BLYP predicts that AlMn3Ta2 (space group P4/mmm, #123) (remark: doubtful: it includes the strain energy of another functional's geometry) has a formation enthalpy of -0.2 eV atom⁻¹.